First-principles data

O vacancy near the interface of SiO2 on Si0.75Ge0.25(001) strained to Si, 2.0 Å into the amorphous SiO2 from interface 1, total charge 0, reaction: Si-Si + NH3 → Si-NH2 + H-Si by r²SCAN+rVV10 (remark: one path at one site in one model; an end point may not be fully relaxed; may include a change elsewhere in the stack; the path dips below its end; not checked against measurements) -> energy of the final state relative to the neutral site alone and NH3 in the gas -0.42 eV